Compound; Symmetry; Case; Theory; Remark; Electron affinity (EA) [eV]
ordered W0.75Mo0.25SeS; P-6m2; (0001) surface plane, S termination above W, S, Se and Mo, from the bulk band edges; r²SCAN+rVV10; -; 4.36
Ga7AlP8; F-43m; (110) surface, ending in Ga4P4 over Ga3AlP4, from the bulk band edges; r²SCAN; -; 3.74
Zn3Mn3O8; C2/m; (001) surface, ending in Mn over Zn, from the bulk band edges; HSE; -; 1.32
Cs2In2(Te4O10)(TeO3)2; P-1; (010) surface plane, Te termination above O, from the bulk band edges; r²SCAN; -; 2.31
CaTi2O4-type MgCr2O4; -; (001) surface plane, O termination above Cr, from the bulk band edges; r²SCAN+U; -; 2.96
Ba2SiTe2S2; P2_1/m; (001) surface plane, Ba termination above Te, from the bulk band edges; r²SCAN+rVV10; -; 1.97
MnF5; Pnma; (021) surface plane, half a layer of F termination above F, 2 F, Mn, 2 F, half a layer of F and F, from the bulk band edges; HSE; The electron affinity lies outside the usual range, so it may be wrong; 9.17
Ba3MnSn2O9; P-3m1; (10-10) surface plane, half a layer of O termination above BaMnO, from the bulk band edges; r²SCAN+U; -; 4.88
2H-NbS2; -; (0001) surface plane, S termination above Nb, from the bulk band edges; HSE; -; 5.97
BaMgCoF6; C2/c; (111) surface plane, F termination above F and Co, from the bulk band edges; r²SCAN+U; -; 2.19
AgZn2GaS4; I-42m; (001) surface plane, half a layer of Zn termination above 2 S, from the bulk band edges; r²SCAN; -; 3.73
Bi13O20; I23; (100) surface plane, 2 O termination above Bi2O2, from the bulk band edges; HSE; -; 3.77